Calculated properties

When a Zn atom (neighbours O at 1.94, 1.95, 1.95 and 2.26 Å; nearest metal Zn at 3.15 Å; 2.22 Å from the defect) at an O vacancy (charge +2; the missing O was bonded to 2 Ga and 1 Zn; nearest metals Ga at 2.1 Å, Zn at 2.2 Å, Ga at 2.6 Å, Zn at 3.0 Å and In at 3.2 Å) in amorphous InGaZnO4 is calculated with HSE06 on r2SCAN geometries (remark: such values missed their lab check; a learned potential made the glass), the ⁶⁷Zn quadrupolar coupling constant C_Q is 28.0 MHz and the η_Q is 0.05.